HSE06 gives the (112̄0) surface plane of rhombohedral ordered AlP₀.₅As₀.₂₅Sb₀.₂₅ in R3m (6.1 Å thick film) an E_vac − E_VBM of 5.56 eV.
PET-OMat-S (machine-learned potential) gives the (010) surface plane of monoclinic Li₂CrO₃ in Cc (12.7 Å thick film) a γ_surf of 0.81 J/m².